Calculated properties

PBEsol on r2SCAN geometries gives Be dissolved in Os (P63/mmc) (remark: the same calculation in r2SCAN missed its lab check on differences between solutes) an equilibrium activation energy for diffusion by the vacancy mechanism, relative to its most stable site of 5.68 eV.